crystal & system & method & remark & ²⁷Al isotropic hyperfine coupling constant [MHz] & b(²⁷Al) = (A$_{∥}$ − A$_{iso}$)/2 [MHz] \\
\hline
2H-aluminum nitride & silicon–zinc defect pair (Si$_{\mathrm{Al}}$–Zn$_{\mathrm{Al}}$), charge +1, spin 1/2, about C1 symmetry, nucleus: Al with 4 N at 1.87 to 1.91 Å, 1.91 Å from the atom with the most spin & PBEsol on HSE06 geometries & the isotropic part lacks core polarization & -15.1 & 0.50 \\